First-principles data

At the transition-state theory on r2SCAN+rVV10 (no better than guessing on published processes) level, the initial uptake of dichlorobis(cyclopentadienyl)hafnium with no inhibitor on pristine W(110) compared with an amorphous Si₃N₄ surface carrying 4.3 NH₂ and 4.3 NH groups per nm² (at 10 Pa precursor) (remark: this method missed its lab check on sticking probabilities; first steps on ideal surfaces, not a film's selectivity; one patch of a glass that a learned potential made; the reference surface relaxed to a lower form; the slab has a lower form; this approach missed its lab check on selectivity; uptake on W(110) may be too high) shows a log10 of the uptake rate ratio of W(110) to Si₃N₄ at 150 °C of 8.2, a log10 of the uptake rate ratio of W(110) to Si₃N₄ at 250 °C of 7.2 and a log10 of the uptake rate ratio of W(110) to Si₃N₄ at 350 °C of 6.7.